- amorphous SiO2 with 4.1 OH per nm², reaction Mo(CO)6 → Mo(CO)5* + CO at a full inhibitor layer of trimethoxy(phenyl)silane (bound by SiPh(OMe)3 + H* → SiC8H11O2* + CH4O; 2.1 per nm²), less one molecule per cell,, 1.45 nm² cell: r2SCAN+rVV10 (remark: one patch of a glass that a learned potential made; the reference layer relaxed to a lower form; the slab has a lower form) r‡(Mo–O) for the reacting atoms 2.70 Å, r‡(Mo–C) for the reacting atoms 2.76 Å